DFT results

1. Al5P4As in Imm2, (100) face, 3.9 Å film: PBEsol surface energy σ 0.8 J/m²
2. rock-salt CdSe: PBE (remark: doubtful) DOS within ~0.4 eV of EF 0.177 states/eV per atom
3. ZrTiO4 in C2/m, (100) face, 5.1 Å film: PBE EA 3.6 eV
4. CaFCl in P6_3/mmc, (11-20) face, 5.9 Å film: HSE06@PBE valence band maximum below the vacuum level 7.7 eV
5. TiNbAl6 in C2/m, Ge replacing Al (next to 8 Al, 1 Nb and 3 Ti), 1 in 18: r2SCAN a 9.374 angstrom, lattice constant b 3.824 angstrom, lattice parameter c 7.653 angstrom, mean distance between the dopant and its 12 nearest neighbours 2.825 angstrom, relative variation of the volume per atom -0.376 %
6. ZnTe, (10-10) film, about 11 Å thick: PBE+D3 valence band maximum below the vacuum level 5.1 eV
7. NaBiTi2O6 in R3, In replacing Ti (3-fold site), 1 in 8: PBEsol net spin magnetic moment per cell 0.999 μ_B, largest local spin magnetic moment μ_spin 0.149 μ_B
8. Ge2SiN4 in P2_1/m, (010) face, 4.5 Å film: PBEsol EA 5.4 eV
9. FeB-type HfSi, (100) face, 10.2 Å film: PBEsol work function Φ 2.9 eV
10. O1-NiO2 in P-3m1, two-dimensional crystal, 1 layer: vdW-DF cleavage energy Ecl 0.4 J/m²
11. HfZrTa2Se8 in P2/m: rev-vdW-DF2 DOS within ~0.4 eV of EF 0.404 states/eV per atom
12. Be3ZnSTeSe2 in Cm, (010) surface, 15.2 Å film: PBE EA 4.0 eV
13. Pt3Se4Te2 in P3m1, two-dimensional crystal, 1 layer: PBE+D3(BJ) mean distance to the closest neighbouring atom 2.578 angstrom, thickness excluding van der Waals radii 12.54 angstrom, a 3.851 angstrom
14. anti-bixbyite Be3P2, Cu replacing Be, 1 in 24: PBEsol (remark: doubtful) energy of substitution 0.4 eV
15. Na3LiGa4S8 in P-4: LDA (remark: doubtful: it includes the strain energy of another functional's geometry) E_mix (ref. NaGaS2 and LiGaS2, both I-42d) 12.75 meV/atom
16. SrCaPBr in P4/mmm, (110) face, 9.2 Å film: PBEsol surface energy σ 0.3 J/m²